Within r2SCAN ΔSCF on r2SCAN+rVV10 geometries, a C atom (bonded to 2 H, C and Ga; one of 3 alike) of intact adsorbed GaEt3 on O-terminated TiN(111) (1 ML of O on the sites of the next N layer, with H on one third of the O atoms) (adsorbate coverage of 1.08 per nm²) (remark: not checked against measurements; an idealized termination) is found to have an initial-state part of the C 1s shift (relative to C bonded to 2 H, C and Ga in gaseous GaEt3, after adding the adsorbate-free surface's work function) of -0.59 eV.

Within r2SCAN ΔSCF on r2SCAN+rVV10 geometries, a C atom (in C3H7ClSi; bonded to 3 H and C) of reacted Si(nPr)Cl3 (split into C3H7ClSi (on O and Ru) and 2 × Cl (on Ru)) on Ru(0001), with a quarter layer of O in hcp hollows (2×2) (coverage 0.99 per nm²) (remark: not checked against measurements; other products may be lower) is found to have an initial-state part of the C 1s shift (relative to C bonded to 3 H and C in gaseous Si(nPr)Cl3, after adding the adsorbate-free surface's work function) of 0.10 eV.